{"formula": "a-HfO2 functionalized with OH at 6.7 groups/nm²", "case": "N atom (bonded to 2 C and Al; accepting an H bond from O) of intact adsorbed Al(NMe2)3, adsorbed at an areal density of 0.84/nm²", "xc": "PBEsol ΔSCF on r2SCAN+rVV10 geometries", "remark": "its lab check passed, but had no case like this; one small patch, and a learned potential made the glass; at best metastable, as a reacted form is lower", "binding energy Eb of the nitrogen 1s level with respect to the vacuum level of the surface without adsorbates (calibrated to one measured line) [eV]": 402.96}